Within transition-state theory on r2SCAN+rVV10 (no better than guessing on published processes), the initial uptake of Hf(NO3)4 after the inhibitor bis(dimethylamino)dimethylsilane (100 Pa; a layer with a one-molecule gap in each cell wherever it stays) on bare W(110) versus amorphous SiO2 with 4.1 OH per nm² (precursor at 10 Pa) (remark: this method missed its lab check on sticking probabilities; first steps on ideal surfaces, not a film's selectivity; one patch of a glass that a learned potential made; the slab has a lower form; this approach missed its lab check on selectivity; uptake on SiO2 may be too high; uptake on W(110) may be too high) is found to have a base-10 logarithm of the uptake rate on W(110) relative to SiO₂ at 150 °C of 2.0, a base-10 logarithm of the uptake rate on W(110) relative to SiO₂ at 250 °C of 2.0 and a base-10 logarithm of the uptake rate on W(110) relative to SiO₂ at 350 °C of 2.3.